a-InGaZnO4 cooled at a rate of 270 × 10¹² K/s, O atom (bonded to 1 In and 3 Ga; to 1 In and 2 Ga without the defect; 2.65 Å from the defect) at an O vacancy (charge 0; the missing O was bonded to 1 Ga and 2 Zn; nearest metals Ga at 1.5 Å, Zn at 1.7 Å, Zn at 1.9 Å, Ga at 2.7 Å and Ga at 2.7 Å); DFT-r2SCAN (remark: such values missed their lab check; a learned potential made the glass; includes a lasting rearrangement of the glass); electric quadrupole coupling constant C_Q of the O-17 nucleus: 1.72 MHz; electric-field-gradient (EFG) asymmetry η: 0.65